Calculated properties

Ag2BeSnS4 (I-42m)
functional: G0W0 from r2SCAN (with r2SCAN's spin-orbit coupling added)
computed lowest direct energy gap at the G0W0 level including spin–orbit interaction: 1.60 eV
computed difference between the direct and fundamental band gaps (G0W0+SOC): 0.00 eV

NaAlTe2 (I4/mcm)
functional: G0W0 from r2SCAN (with r2SCAN's spin-orbit coupling added)
computed lowest direct energy gap at the G0W0 level including spin–orbit interaction: 2.68 eV
computed difference between the direct and fundamental band gaps (G0W0+SOC): 0.12 eV